[DFT-PBEsol] MgAuBiTe3 (P21/m): DOS near E_F (about ±0.4 eV) = 0.235 states/eV per atom, VRH shear modulus G = 13.29 GPa, Young's modulus (Voigt–Reuss–Hill average) = 35.16 GPa, Hill-averaged Poisson ratio = 0.323, longitudinal wave speed c_L in a polycrystal = 2.549 km s⁻¹, transverse wave speed c_T in a polycrystalline solid = 1.303 km s⁻¹
[DFT-PBEsol] AgCu2I4 (P-42m, no. 111), neutral iodine interstitial (I(i)), calculated in a cell of 28 atoms: DOS near E_F (about ±0.4 eV) = 0.664 states/eV per atom
[DFT (r2SCAN)] Ge2Si5C (Cm, no. 8), tin dopant on a silicon site (SnSi) (site 4 of 5), 1 out of 30: DOS near E_F (about ±0.4 eV) = 0.057 states/eV per atom
[DFT-PBEsol] LiBa2Fe2N3 (C2/c, no. 15), carbon dopant on a nitrogen site (CN) (6-fold site), 1 out of 12: DOS near E_F (about ±0.4 eV) = 0.462 states/eV per atom, M_tot per cell = 0.002 Bohr magnetons, maximum site-projected spin moment = 1.613 Bohr magnetons
[TM] NbSi2C3 (Cm, no. 8), boron dopant on a carbon site (BC) (next to 2 Nb and 2 Si), 1 out of 15: DOS near E_F (about ±0.4 eV) = 0.286 states/eV per atom
[BLYP] MgLaSn2 (I-42m, no. 121), zinc dopant on a magnesium site (ZnMg), 1 out of 8: DOS near E_F (about ±0.4 eV) = 0.339 states/eV per atom
[OFR2] Ca2La2Ir8As5P3 (Imm2, no. 44): DOS near E_F (about ±0.4 eV) = 0.469 states/eV per atom
[hybrid DFT (HSE06)] HfNiP (Pnma, no. 62): DOS near E_F (about ±0.4 eV) = 0.333 states/eV per atom
[rVV10] TaSn3SSe7 (P3m1, no. 156), yttrium dopant on a tantalum site (YTa), 1 out of 4: DOS near E_F (about ±0.4 eV) = 0.201 states/eV per atom
[DFT-PBEsol] SrMgSc2Au4 (R-3m, no. 166), tungsten dopant on a scandium site (WSc), 1 out of 8: DOS near E_F (about ±0.4 eV) = 0.608 states/eV per atom
[HSE06+D3(BJ)] TaMo3S7Se (P3m1, no. 156), phosphorus dopant on a selenium site (PSe), 1 out of 4: DOS near E_F (about ±0.4 eV) = 0.220 states/eV per atom
[DFT (r2SCAN)] SrCaLa2In4 (R-3m, no. 166): DOS near E_F (about ±0.4 eV) = 0.616 states/eV per atom